## CuCr2Te4 [Fd-3m], spins parallel
DFT (LDA) results
V/N: 23.0 Å3/atom

## MoPt₃ [No. 194]
vdW-DF results
V/N: 16.2 Å3/atom